Calculated properties

According to DFT (r2SCAN), an In atom (bonded to 6 O; 2.68 Å from the defect) at interstitial H (charge +1; as a hydroxyl; nearest metals Ga at 2.5 Å, Ga at 2.5 Å, In at 2.7 Å, In at 2.7 Å and In at 3.0 Å) in a-InGaZnO4 (cooling rate 3 K/ps) (remark: such values missed their lab check, which had only other elements; a learned potential made the glass; the sign means little, as η is near 1) has a quadrupole coupling C_Q of ¹¹⁵In of 248 MHz and a field-gradient asymmetry η of 0.95.